| Formula | Symmetry | Method | Mean atomic volume [Å3/atom] |
|---|---|---|---|
| orthorhombic ScYN$_2$ | Pmmn, No. 59 | DFT-r2SCAN | 13.0 |